Relaxed structures from a DFT study of In on B's site at the As core of the 30° Shockley partial in BAs (F-43m)

They can include metastable forms and reference structures, such as a clean host or a free molecule. Learned potentials proposed many of the starting structures, and made any amorphous part.

The defect in the dipole's cell (As288B287In), relaxed in r2SCAN:
576
Lattice="18.0959 -16.6167 0.8433 17.1672 16.6167 -0.6945 0 0 13.5337" pbc="T T T"
As 10.552 7.955 -0.266
B 12.526 8.637 -0.168
B 24.19 8.569 -0.203
B 14.588 3.121 -0.057
As 14.53 5.187 -0.113
As 20.378 5.153 -0.091
B 22.308 5.834 -0.136
B 16.484 5.87 -0.091
As 16.46 7.94 -0.103
As 22.272 7.875 -0.144
B 18.413 8.625 -0.098
As 12.541 10.72 -0.147
As 18.408 10.697 -0.075
B 14.516 11.398 -0.084
B 20.355 11.386 -0.092
As 18.503 2.404 -0.019
B 20.434 3.094 -0.045
As 14.568 13.472 -0.017
As 20.394 13.458 -0.039
B 16.543 14.167 0.009
As 16.663 -0.354 0.087
As 10.935 -0.327 0.146
B 18.591 0.336 0.067
B 12.821 0.372 0.074
B 22.657 -2.406 0.224
B 10.992 -2.387 0.25
As 24.711 -5.85 0.379
In 9.048 -5.409 0.368
As 9.08 -3.013 0.4
As 26.688 -3.017 0.422
As 6.738 -6.041 0.534
B 26.683 -5.129 0.471
B 5.168 -2.461 0.611
As 5.221 -0.355 0.744
B 28.708 -2.376 0.774
B 3.336 0.358 0.83
As 34.773 -0.356 0.972
B 32.857 0.351 1.018
As 3.541 2.442 1.008
B 5.542 3.133 1.085
As 28.855 -0.299 1.155
As 5.59 5.206 1.157
B 29.118 3.176 1.294
As 29.145 5.222 1.323
B 7.579 5.863 1.32
B 25.25 5.908 1.447
B 9.565 8.665 1.39
As 9.649 2.385 1.499
As 27.182 2.518 1.487
As 11.564 5.18 1.496
As 23.317 5.185 1.543
As 13.514 7.948 1.541
As 25.233 7.957 1.459
As 21.433 2.417 1.647
B 11.612 3.104 1.564
B 23.359 3.122 1.585
As 17.465 5.173 1.612
B 13.529 5.871 1.559
B 19.409 5.858 1.602
As 19.382 7.926 1.593
B 15.478 8.631 1.585
B 21.325 8.612 1.566
As 15.485 10.705 1.61
As 21.27 10.684 1.617
B 17.444 11.393 1.63
B 21.533 0.347 1.729
As 15.576 2.415 1.662
B 17.519 3.103 1.661
As 17.492 13.467 1.689
B 19.45 14.165 1.681
B 17.75 -13.474 1.845
As 8.065 -0.494 1.777
As 13.754 -0.354 1.802
As 19.601 -0.35 1.761
As 25.398 -0.296 1.753
B 9.904 0.336 1.809
B 15.683 0.344 1.771
As 15.793 -14.176 1.854
As 17.8 -11.402 1.906
B 19.761 -10.71 1.923
As 19.782 -8.635 1.948
B 15.874 -7.946 1.945
As 15.866 -5.878 1.934
B 17.808 -5.184 1.92
As 17.757 -3.113 1.872
B 13.848 -2.43 1.887
B 19.7 -2.42 1.87
B 13.919 -10.704 1.957
As 13.928 -8.641 1.975
B 21.746 -7.946 1.991
As 21.742 -5.868 1.973
B 12.021 -5.209 2.033
B 23.703 -5.17 2.036
As 11.923 -3.135 1.952
As 23.669 -3.091 1.965
B 25.621 -2.358 2.022
As 25.694 -8.655 2.139
B 10.053 -8.048 2.127
B 8.054 -2.491 2.103
As 27.677 -5.852 2.208
B 27.169 0.566 2.173
B 6.019 -5.25 2.273
As 6.122 -3.19 2.252
As 10.182 -6.034 2.377
B 29.662 -5.193 2.377
B 6.323 0.361 2.426
As 29.705 -3.114 2.45
B 31.708 -2.442 2.527
As 2.38 -0.357 2.505
B 0.463 0.351 2.551
As 31.905 -0.358 2.695
B 30.029 0.343 2.775
As 6.541 2.415 2.773
As 30.084 2.444 2.927
B 8.572 3.041 3.094
B 26.208 3.279 3.14
As 8.576 5.148 3.058
As 26.209 5.28 3.136
B 28.185 5.877 3.055
As 10.551 7.956 3.118
B 10.553 5.859 3.152
B 22.34 5.87 3.247
As 22.313 7.932 3.24
B 12.525 8.639 3.218
B 24.259 8.623 3.179
As 12.538 10.724 3.241
As 12.62 2.406 3.305
As 24.326 2.452 3.28
B 14.573 3.104 3.329
B 20.451 3.106 3.337
As 14.521 5.177 3.271
As 20.4 5.174 3.292
B 16.477 5.863 3.294
As 16.456 7.935 3.282
B 18.408 8.623 3.289
As 18.396 10.696 3.321
B 14.513 11.399 3.305
B 20.334 11.386 3.313
As 20.406 13.46 3.345
B 18.618 0.344 3.446
B 24.362 0.365 3.392
As 18.516 2.414 3.363
As 14.562 13.473 3.374
B 16.535 14.167 3.399
As 18.701 -14.176 3.525
As 16.686 -0.349 3.467
As 22.478 -0.338 3.46
B 12.743 0.337 3.48
B 14.851 -13.469 3.574
B 20.675 -13.473 3.551
As 14.885 -11.401 3.628
As 20.733 -11.4 3.617
B 16.834 -10.708 3.608
As 16.85 -8.638 3.632
B 18.802 -7.946 3.636
As 18.794 -5.874 3.623
B 14.919 -5.19 3.644
B 20.745 -5.183 3.645
As 14.841 -3.121 3.582
As 20.698 -3.112 3.588
B 10.93 -2.453 3.643
B 16.772 -2.42 3.553
B 22.644 -2.407 3.611
As 10.81 -0.386 3.553
B 22.708 -10.715 3.681
As 22.733 -8.634 3.701
B 12.959 -7.96 3.684
As 12.999 -5.888 3.695
As 11.029 -8.714 3.773
B 24.707 -7.948 3.797
As 24.714 -5.852 3.762
As 9.016 -3.161 3.791
As 26.702 -3.032 3.799
As 7.079 -5.936 3.892
B 9.027 -5.235 3.868
B 26.688 -5.136 3.852
B 5.199 -2.471 3.991
B 27.23 0.56 3.998
B 28.735 -2.394 4.136
As 5.332 -0.381 4.106
B 3.406 0.347 4.187
As 34.748 -0.356 4.382
As 28.988 -0.324 4.415
B 32.827 0.348 4.431
As 3.555 2.434 4.384
B 5.551 3.12 4.461
As 5.596 5.198 4.538
As 27.216 2.507 4.718
B 29.141 3.171 4.652
As 29.159 5.208 4.706
B 7.581 5.86 4.702
B 9.564 8.665 4.776
As 9.619 2.36 4.888
B 11.593 3.085 4.949
As 11.556 5.167 4.88
As 23.318 5.193 4.935
B 13.523 5.863 4.942
B 25.251 5.91 4.857
As 13.51 7.941 4.924
As 25.239 7.957 4.857
B 21.334 8.618 4.944
As 25.526 -0.282 5.013
As 15.579 2.414 5.041
As 21.431 2.421 5.039
B 17.521 3.105 5.041
B 23.355 3.127 4.975
As 17.468 5.174 4.993
B 19.414 5.863 4.983
As 19.389 7.93 4.973
B 15.475 8.626 4.968
As 15.481 10.701 4.996
As 21.324 10.68 4.967
B 17.439 11.391 5.017
B 15.691 0.343 5.139
B 21.515 0.349 5.138
As 17.496 13.465 5.07
B 19.457 14.164 5.06
As 15.787 -14.178 5.245
B 17.747 -13.474 5.234
As 13.768 -0.359 5.165
As 19.592 -0.348 5.164
B 9.795 0.305 5.245
As 17.8 -11.403 5.291
B 13.926 -10.705 5.339
B 19.761 -10.709 5.309
As 19.785 -8.634 5.332
B 15.88 -7.947 5.331
As 15.884 -5.878 5.327
B 17.82 -5.184 5.313
As 11.924 -3.143 5.324
As 17.76 -3.113 5.259
As 23.683 -3.08 5.343
B 13.849 -2.431 5.262
B 19.7 -2.419 5.257
As 13.935 -8.643 5.361
B 21.748 -7.943 5.376
As 21.748 -5.864 5.356
B 11.96 -5.212 5.37
B 23.711 -5.164 5.416
B 25.647 -2.345 5.386
As 25.694 -8.657 5.523
B 10.027 -7.993 5.453
As 10.019 -5.935 5.489
B 8.042 -2.56 5.549
As 27.672 -5.851 5.595
B 6.103 -5.26 5.608
As 6.112 -3.208 5.652
B 29.653 -5.187 5.766
As 29.691 -3.104 5.846
B 31.689 -2.437 5.918
As 8.031 -0.555 5.912
As 2.409 -0.359 5.867
B 6.229 0.34 5.854
B 0.494 0.351 5.917
As 31.808 -0.349 6.11
B 29.86 0.369 6.198
As 6.526 2.403 6.163
As 30.039 2.443 6.317
As 8.571 5.144 6.443
B 28.181 5.894 6.415
B 8.565 3.038 6.481
B 26.271 3.11 6.511
As 26.245 5.193 6.508
B 10.55 5.855 6.535
As 10.55 7.952 6.501
B 22.335 5.874 6.631
As 22.314 7.935 6.622
B 12.523 8.636 6.599
B 24.255 8.635 6.558
As 12.536 10.719 6.62
B 24.514 0.379 6.74
As 12.628 2.405 6.683
As 18.509 2.414 6.747
As 24.349 2.438 6.654
B 14.578 3.106 6.709
B 20.444 3.109 6.721
As 14.524 5.178 6.653
As 20.396 5.177 6.675
B 16.48 5.865 6.676
As 16.459 7.936 6.664
B 18.413 8.623 6.669
As 18.413 10.695 6.693
B 14.508 11.396 6.683
B 20.368 11.382 6.675
As 20.398 13.455 6.729
As 22.561 -0.337 6.82
B 12.8 0.334 6.842
B 18.595 0.343 6.833
As 14.566 13.471 6.751
B 16.541 14.168 6.776
As 18.712 -14.176 6.905
B 20.684 -13.476 6.93
B 16.764 -2.422 6.936
As 10.905 -0.384 6.916
As 16.666 -0.351 6.854
B 14.83 -13.479 6.961
As 14.882 -11.408 7.011
As 20.737 -11.403 6.998
B 16.834 -10.713 6.993
As 16.854 -8.642 7.015
B 18.807 -7.945 7.02
As 12.943 -5.892 7.05
As 18.809 -5.872 7.006
B 14.883 -5.19 7.007
B 20.757 -5.179 7.028
As 14.83 -3.12 6.962
As 20.708 -3.106 6.969
B 10.942 -2.47 7.019
B 22.659 -2.406 6.991
B 22.711 -10.72 7.063
As 11.007 -8.665 7.125
As 22.735 -8.636 7.084
B 12.95 -7.959 7.06
As 24.712 -5.851 7.147
B 24.707 -7.948 7.18
B 9.05 -5.304 7.163
B 26.682 -5.129 7.238
As 9.054 -3.283 7.162
As 26.688 -3.018 7.189
As 7.085 -5.938 7.27
B 5.173 -2.473 7.378
B 28.707 -2.378 7.542
As 5.224 -0.369 7.511
B 3.34 0.355 7.596
As 34.771 -0.356 7.739
B 32.856 0.35 7.785
As 3.545 2.438 7.776
As 28.855 -0.302 7.923
B 5.55 3.116 7.851
As 5.594 5.195 7.924
B 29.122 3.162 8.054
As 29.153 5.202 8.075
B 7.579 5.86 8.086
B 25.253 5.907 8.21
As 25.241 7.955 8.216
B 9.564 8.664 8.157
As 9.647 2.369 8.264
As 27.184 2.514 8.252
B 11.607 3.094 8.329
As 11.562 5.173 8.261
As 23.321 5.191 8.308
B 13.526 5.867 8.324
As 13.511 7.945 8.307
B 15.475 8.629 8.349
B 21.337 8.619 8.325
As 21.329 10.682 8.345
As 15.576 2.414 8.427
As 21.435 2.42 8.413
B 17.52 3.105 8.426
B 23.36 3.125 8.35
As 17.468 5.174 8.377
B 19.414 5.864 8.367
As 19.39 7.931 8.355
As 15.479 10.704 8.372
B 17.435 11.392 8.387
B 19.45 14.165 8.445
As 8.092 -0.561 8.514
As 19.604 -0.347 8.527
As 25.398 -0.297 8.52
B 15.681 0.343 8.535
B 21.535 0.35 8.495
As 17.491 13.467 8.454
As 15.794 -14.177 8.621
B 17.751 -13.475 8.612
As 17.762 -3.112 8.637
B 13.846 -2.43 8.649
B 19.703 -2.418 8.636
As 13.751 -0.359 8.568
B 9.903 0.317 8.573
As 17.802 -11.404 8.673
B 13.923 -10.709 8.719
B 19.762 -10.711 8.691
As 13.935 -8.646 8.734
As 19.784 -8.636 8.716
B 15.879 -7.948 8.707
As 15.884 -5.878 8.686
As 21.744 -5.868 8.742
B 11.961 -5.21 8.746
B 17.82 -5.183 8.681
As 11.921 -3.141 8.71
As 23.669 -3.092 8.733
B 10.029 -7.993 8.836
B 21.747 -7.945 8.759
As 10.02 -5.934 8.803
B 23.704 -5.171 8.804
B 8.07 -2.569 8.844
B 25.621 -2.358 8.789
As 25.694 -8.657 8.906
B 27.168 0.564 8.941
As 27.675 -5.853 8.975
B 6.111 -5.255 8.989
As 6.128 -3.2 9.023
B 29.659 -5.194 9.144
As 29.704 -3.115 9.218
B 6.343 0.321 9.18
B 31.707 -2.442 9.294
As 2.378 -0.358 9.269
B 0.462 0.351 9.317
As 31.904 -0.358 9.462
B 30.028 0.343 9.543
As 6.554 2.391 9.537
As 30.084 2.444 9.694
As 8.577 5.145 9.823
B 28.186 5.874 9.777
B 8.578 3.037 9.859
B 26.208 3.279 9.905
As 26.211 5.281 9.895
B 10.553 5.858 9.917
As 10.551 7.955 9.884
B 24.262 8.623 9.937
As 24.326 2.452 10.045
As 14.522 5.177 10.037
B 22.341 5.87 10.012
As 16.456 7.935 10.045
As 22.315 7.933 10.004
B 12.525 8.639 9.984
B 18.408 8.623 10.048
As 12.538 10.724 10.007
B 20.334 11.385 10.033
As 12.62 2.407 10.07
As 18.516 2.414 10.129
B 14.574 3.105 10.094
B 20.451 3.106 10.103
As 20.4 5.175 10.057
B 16.477 5.864 10.058
As 18.396 10.696 10.062
B 14.513 11.399 10.07
As 14.561 13.474 10.141
As 20.406 13.459 10.106
As 16.686 -0.348 10.232
As 22.477 -0.338 10.226
B 12.744 0.338 10.245
B 18.618 0.344 10.211
B 24.362 0.365 10.158
B 16.534 14.168 10.164
As 18.701 -14.176 10.292
B 14.85 -13.469 10.34
B 20.676 -13.474 10.317
As 14.841 -3.119 10.34
B 16.772 -2.419 10.316
As 10.811 -0.384 10.319
As 14.885 -11.401 10.393
As 20.733 -11.401 10.383
B 16.834 -10.708 10.375
B 22.708 -10.717 10.445
As 16.849 -8.638 10.397
B 12.962 -7.962 10.435
B 18.802 -7.945 10.402
As 13.003 -5.89 10.397
As 18.793 -5.874 10.389
B 14.919 -5.189 10.367
B 20.745 -5.183 10.412
As 20.698 -3.112 10.355
B 10.932 -2.451 10.402
B 22.643 -2.407 10.378
As 11.032 -8.719 10.472
As 22.734 -8.635 10.466
As 24.714 -5.852 10.53
B 9.038 -5.241 10.47
B 24.707 -7.948 10.563
B 26.688 -5.136 10.619
As 9.022 -3.165 10.552
As 26.702 -3.031 10.566
As 7.088 -5.937 10.655
B 5.2 -2.475 10.762
B 27.23 0.562 10.765
B 28.735 -2.394 10.903
As 5.331 -0.383 10.868
B 3.405 0.347 10.948
As 34.747 -0.356 11.148
As 3.556 2.434 11.149
As 28.987 -0.322 11.183
B 32.827 0.349 11.198
B 5.553 3.119 11.219
As 5.596 5.198 11.299
B 29.137 3.184 11.413
As 27.215 2.51 11.484
As 29.151 5.226 11.459
B 7.581 5.86 11.467
B 9.564 8.665 11.542
As 11.559 5.174 11.646
B 25.25 5.912 11.622
As 25.237 7.961 11.616
As 9.626 2.375 11.653
B 11.601 3.096 11.715
B 23.354 3.124 11.74
As 23.315 5.188 11.7
B 13.527 5.867 11.708
B 19.41 5.858 11.748
As 13.513 7.944 11.69
As 19.382 7.926 11.735
B 15.478 8.628 11.733
B 21.325 8.611 11.705
As 21.271 10.682 11.697
As 25.525 -0.281 11.779
As 15.58 2.416 11.807
As 21.429 2.417 11.805
B 17.521 3.104 11.807
As 17.466 5.173 11.758
As 15.487 10.703 11.758
B 17.446 11.392 11.774
As 17.497 13.466 11.834
B 19.456 14.163 11.824
As 10.207 -6.047 11.907
As 13.771 -0.351 11.932
As 19.59 -0.35 11.93
B 15.693 0.345 11.904
B 21.514 0.347 11.904
As 15.786 -14.176 12.012
B 17.745 -13.473 12.001
As 17.755 -3.114 12.024
B 13.851 -2.427 12.025
B 19.697 -2.42 12.024
B 9.802 0.327 12.007
As 17.798 -11.402 12.058
B 13.923 -10.7 12.102
B 19.76 -10.708 12.075
As 13.93 -8.639 12.122
As 19.782 -8.633 12.099
B 15.874 -7.945 12.094
B 21.747 -7.942 12.142
As 15.864 -5.877 12.081
As 21.745 -5.863 12.123
B 12.043 -5.21 12.074
B 17.806 -5.184 12.073
As 11.928 -3.135 12.082
As 23.682 -3.08 12.11
B 10.063 -8.058 12.157
B 23.709 -5.164 12.184
B 25.646 -2.345 12.152
As 25.695 -8.657 12.289
B 6.026 -5.258 12.342
B 8.029 -2.484 12.289
As 27.673 -5.851 12.362
As 6.115 -3.201 12.427
B 29.655 -5.187 12.533
As 29.692 -3.103 12.613
As 8.011 -0.49 12.65
As 2.41 -0.359 12.63
B 6.208 0.377 12.617
B 31.689 -2.435 12.685
B 0.494 0.351 12.682
As 31.807 -0.345 12.877
As 6.516 2.425 12.932
B 29.858 0.378 12.965
As 30.034 2.457 13.084
B 8.565 3.046 13.247
As 8.572 5.149 13.21
B 28.179 5.904 13.184
B 26.27 3.114 13.278
As 26.243 5.199 13.276
B 10.552 5.859 13.302
As 24.349 2.438 13.421
B 24.513 0.379 13.506
As 12.644 2.429 13.45
As 22.56 -0.337 13.587
As 18.711 -14.175 13.671
B 14.827 -13.474 13.728
B 20.683 -13.475 13.694
As 14.826 -3.121 13.729
As 20.705 -3.106 13.736
B 16.76 -2.425 13.703
As 14.875 -11.403 13.779
As 20.736 -11.401 13.763
B 16.829 -10.71 13.759
B 22.711 -10.718 13.825
As 16.847 -8.638 13.782
As 22.734 -8.635 13.848
B 12.952 -7.959 13.828
B 18.801 -7.945 13.786
As 12.936 -5.896 13.817
As 18.795 -5.872 13.773
B 14.874 -5.191 13.775
B 20.748 -5.18 13.794
As 11.009 -8.656 13.891
B 24.707 -7.947 13.946
